{"compound": "polar Pca2_1 Hf₀.₅Zr₀.₅O₂(001) slab between two NbN(110) electrodes held at the same potential", "system": "8 cation planes thick, ordered alloy, rock-salt NbN strained to fit the film, abrupt single-domain model, polarization counted from cubic fluorite", "method": "LDA on r2SCAN+rVV10 geometries", "remark": "not checked against measurements", "out-of-plane electric field in the film (negative if it opposes the polarization) [MV/cm]": -6.9}
{"compound": "amino-functionalized (001) facet of monoclinic-phase HfO₂, carrying 3.8 NH₂ bridges and 3.8 OH bridges per nm²", "system": "surface O atom (bonded to 2 Hf; accepting an H bond from O; 0.4 Å below the surface's top heavy atom; one of 4 alike)", "method": "r2SCAN on r2SCAN+rVV10 geometries", "remark": "the surface is metastable, as it has a lower form", "Bader charge of O (ground state) [e]": -1.25, "Bader charge of O (with the core hole, counting its charge) [e]": -0.76}
{"compound": "N + Sc system (two neutral atoms in free space)", "system": "lowest electronic state found, relative to the separate atoms", "method": "scalar-relativistic Hartree-Fock", "remark": "not checked against measurements; the basis may hold a barely bound electron too tightly", "interaction energy (0.5 Å apart) [eV]": 391.3}
{"compound": "gaseous SiMe2(vinyl)", "system": "name: dimethyl(vinyl)silicon", "method": "ωB97M-V//ωB97X-D3(BJ)", "remark": "not checked against measurements", "vertical ionization energy [eV]": 6.91, "adiabatic ionization energy [eV]": 5.99, "vertical electron affinity [eV]": 0.49, "adiabatic electron affinity [eV]": 1.06, "anion vertical detachment energy [eV]": 1.56}
{"compound": "W (110), bare", "system": "reaction Mo(NtBu)2(NMe2)2 → Mo(NtBu)2(NMe2)* + NMe2* (Mo(NtBu)2(NMe2)2 = bis(tert-butylimido)bis(dimethylamido)molybdenum) at a full inhibitor layer of 3-hexyne (bound by hexyne → C6H9* + ½ H2; 3.4 per nm²), less one molecule per cell,, 1.48 nm² cell, gas at 10 Pa", "method": "transition-state theory on rev-vdW-DF2//r2SCAN+rVV10", "remark": "not checked against measurements; a higher saddle may lie on the way; a product has no bond to the surface, and might desorb; other bonds change too; the inhibitors move aside, over an unknown barrier; with estimated vibrations", "log10 of the net rate per site in s⁻¹, ignoring competing reactions (150 °C)": -44.1, "log10 of the net rate per site in s⁻¹, ignoring competing reactions (250 °C)": -36.9, "log10 of the net rate per site in s⁻¹, ignoring competing reactions (350 °C)": -32.0}
{"compound": "zinc-blende BN", "system": "vacancy-mediated phosphorus diffusion on the nitrogen sublattice, path: the lowest for long-range travel, charge +1", "method": "HSE06", "remark": "not checked against measurements", "lowest principal value of the saddle's elastic dipole less the ground state's orientation average (positive if it expands the crystal) [eV]": -10.4, "middle principal value of the saddle's elastic dipole less the ground state's orientation average (positive if it expands the crystal) [eV]": -0.2, "highest principal value of the saddle's elastic dipole less the ground state's orientation average (positive if it expands the crystal) [eV]": 37.2}
{"compound": "fluorinated α-Al2O3(0001), with 15.3 bridging F per nm², after adsorbing 2.9 HF per nm²", "system": "removal of one surface atom as AlF3(g), 1.37 nm² cell", "method": "HSE06//r2SCAN+rVV10", "remark": "not checked against measurements; a rebuilt layer, which a real surface needn't reach; an upper bound", "removal energy (at the easiest site found, with any ligands taken from the surface) [eV]": 2.88}
{"compound": "conversion of adsorbed CHCHCHCHCHCO and adsorbed oxygen into adsorbed CCHCHCHCHCO and adsorbed OH on Rh(111)", "method": "rev-vdW-DF2", "remark": "this method missed its lab check", "activation barrier from the separately adsorbed reactants [eV]": 1.36}
{"compound": "short-circuited TiN(111)/Pca2_1-Hf₀.₅Zr₀.₅O₂(001)/TiN(111) heterostructure with each electrode terminated by its Ti plane", "system": "8 cation planes thick, ordered alloy, rock-salt TiN strained to fit the film, abrupt single-domain model, polarization counted from cubic fluorite, with 1/6 O removed for each outermost cation at its top interface, polarized away from the top interface", "method": "PBEsol on r2SCAN+rVV10 geometries", "remark": "not checked against measurements; the film became distorted at an interface", "out-of-plane electric field in the film (negative if it opposes the polarization) [MV/cm]": -1.4}
{"compound": "gaseous MnCp2⁻", "system": "singlet, anion of: bis(cyclopentadienyl)manganese", "method": "PBE0-D3(BJ)//ωB97X-D3(BJ)", "electronic energy of the quintet relative to the singlet [eV]": 0.22, "electronic energy of the septet relative to the singlet [eV]": 0.12}
{"compound": "dissociation of adsorbed SiCl(CH₃)₂ into adsorbed Si(CH₃)₂ and Cl on Ir(111)", "method": "r2SCAN+rVV10//rev-vdW-DF2", "remark": "the same calculation in rev-vdW-DF2 missed its lab check", "activation barrier from the adsorbed reactant [eV]": 0.43}
{"compound": "graphene-supported single Au adatom", "system": "unreacted with the surface", "method": "r2SCAN+rVV10", "remark": "this method missed its lab check", "binding energy against the free atom (positive if bound) [eV]": 0.50}